DFT results

Q: What does HSE06 hybrid DFT give for the point defect B_{Be} (site 1 of 2) in MgBe₂Te₃ (Cc) (site fraction 1/12)?
A: The substitution energy is 3.74 eV.

Q: What does HSE06 hybrid DFT give for the point defect Co_{Hf} in Hf₂S (dihafnium sulfide) (P6₃/mmc) (site fraction 1/16) (remark: doubtful: it includes the strain energy of another functional's geometry)?
A: The substitution energy is 1.27 eV.

Task: estimate the r2SCAN meta-GGA result for the point defect Ge_{Al} in AlNbO₄ (aluminum niobate) (I4₁md) (site fraction 1/6).
Answer: substitution energy 4.86 eV

Q: What does DFT (PBEsol) give for the point defect In_{Ga} in HfPtGa (P6̄2c) (site fraction 1/12)?
A: The substitution energy is 0.67 eV.

Q: What does DFT (PBEsol) give for the point defect In_{Ge} in La₂Rh₃Ge (R3̄m) (site fraction 1/4)?
A: The substitution energy is 0.96 eV.

Q: What does r2SCAN meta-GGA give for the point defect Sr_{Ca} in B1 calcium oxide (site fraction 1/27)?
A: The substitution energy is 0.77 eV.

Task: estimate the r2SCAN+rVV10 result for the point defect Ag_{Pd} in Ti₂Pd₂Ni₂InAl (P4̄m2) (site fraction 1/8).
Answer: substitution energy 1.48 eV

Q: What does DFT (PBEsol) give for Pd substituting for Pt in PtAu3 (P-6m2) (1 in 9)?
A: The substitution energy is -0.18 eV.